Calculated properties

## 4H-SiC, native C interstitial paired with Ga substituting for Si (C_i–Ga_Si), 4H polytype, charge -1, on the Si site with 4 C at 1.88 to 1.89 Å and the C site with 4 Si at 1.88 to 1.90 Å
r2SCAN results
remark: such values missed their lab check
C 1s initial-state CLS (binding-energy scale, perfect-crystal reference) of one atom at a distance of 1.1 Å from the defect centre: -0.40 eV
C 1s initial-state CLS (binding-energy scale, perfect-crystal reference) of one atom at a distance of 1.4 Å from the defect centre: -0.36 eV
C 1s initial-state CLS (binding-energy scale, perfect-crystal reference) of one atom at a distance of 2.2 Å from the defect centre: -0.60 eV
C 1s initial-state CLS (binding-energy scale, perfect-crystal reference) of one atom at a distance of 2.5 Å from the defect centre: -0.56 eV
C 1s initial-state CLS (binding-energy scale, perfect-crystal reference) of one atom at a distance of 2.6 Å from the defect centre: -0.63 eV
C 1s initial-state CLS (binding-energy scale, perfect-crystal reference) of one atom at a distance of 3.1 Å from the defect centre: -0.61 eV